Crystal  Case  Functional  Remark  Equilibrium trap charge state with E$_F$ at E$_v$ of a-La$_2$O$_3$ [e]  Thermodynamically stable charge state for E$_F$ at the a-La$_2$O$_3$ CBM [e]
an O vacancy with added N near the interface of amorphous La2O3 on amorphous SiO2  1.8 Å into the amorphous La2O3 from interface 1  HISS  one site in one model; shallow levels aren't counted; the passivant doesn't stay bonded at the defect; the defect moves or rebonds away from this site; includes a wider rearrangement of the stack; a more oxidized form may be more stable; its depth differs with its charge  5  -1